First-principles data

## FrAg2CuSe2 (C2/m), neutral V_{Ag}, supercell size: 24 atoms
r2SCAN meta-GGA results
average nearest-neighbor outward relaxation at the defect site: -0.036 Å
largest displacement of a host atom: 0.133 Å

## HfIr3B4 (P63/m), neutral Ir-on-Hf antisite, 32-atom cell
GGA-PBEsol results
near-Fermi-level density of states (DOS, window half-width ≈ 0.4 eV): 0.263 states/eV per atom

## V2Ru, (0001) film, about 13 Å thick ({111} on the underlying cubic axes), with Cr for the outermost V
GGA-PBEsol results
E_vac − EF: 4.51 eV

## ordered Sr0.75Ca0.25Al2 (R3m), Ba_{Sr} (next to 12 Al, 3 Ca and 1 Sr), site fraction 1/12
r2SCAN meta-GGA results
remark: doubtful
energy of substitution: 0.31 eV